Calculated properties

ordered Al0.5Ga0.5NbSb (space group P-4m2) / PBEsol / density of states within about 0.2 eV of the Fermi level: 0.496 states/eV per atom / shear modulus (Hill average): 79.04 GPa / Young's modulus (Hill average): 196.6 GPa / elastic constant C11: 190.6 GPa / elastic constant C12: 112.3 GPa / elastic constant C13: 81.61 GPa